The reaction O-H* + HfCp2Me2 → O-Hf(C5H5)2Me* + CH4 (HfCp2Me2 = bis(cyclopentadienyl)dimethylhafnium) on amorphous SiO2 with 4.1 OH/nm² (1.45 nm² cell) was studied in rev-vdW-DF2//r²SCAN+rVV10 (remark: r2SCAN+rVV10 missed its lab check on barriers; a lower path may exist; one patch of a glass that a learned potential made; the slab has a lower form), where its Ea from the adsorbed state equals 0.36 eV and its ETS relative to the separated reactants equals -0.72 eV. Within ωB97M-V//r²SCAN+rVV10 with a CCSD(T) cluster correction, the etch step (*Si)2SiCl2 + Cl2(g) → (*Si)SiCl3 + *SiCl (Cl2 breaking the Si-Si back bond; once the site has reacted with 1 Cl2) on Si(100)-(2×1), with one Cl on each dimer atom (1.18 nm² cell) (remark: r2SCAN+rVV10 missed its lab check on barriers; a lower path may exist; includes the strain of a crowded layer) is found to have an intrinsic activation energy (relative to the adsorbed reactant) of 0.73 eV, a transition state energy with respect to the separated reactants of 0.52 eV, a reverse activation barrier, Ea,rev of 3.27 eV and an overall activation barrier (maximum energy increase from any state to a subsequent one) of 0.73 eV.